Calculated properties

1. an isolated pair of neutral Mg and La atoms, lowest electronic state found, relative to the separate atoms: scalar-relativistic ωB97M-V (remark: not checked against measurements) potential energy of interaction with the atoms 0.25 Å apart 7186.5 eV, potential energy of interaction with the atoms 0.3 Å apart 4779.1 eV, potential energy of interaction with the atoms 0.35 Å apart 3282.9 eV, potential energy of interaction with the atoms 0.4 Å apart 2301.7 eV, potential energy of interaction with the atoms 0.45 Å apart 1660.5 eV, potential energy of interaction with the atoms 0.5 Å apart 1234.2 eV
2. β-Mo2N(001) surface reaction MoOCl4(ad) + H(ad) → MoOCl3(ad) + HCl(ad) (Mo/N termination): rev-vdW-DF2 (remark: this method missed its lab check; probably too high; only an estimate, as no saddle converged) E_act vs. separately adsorbed reactants 1.21 eV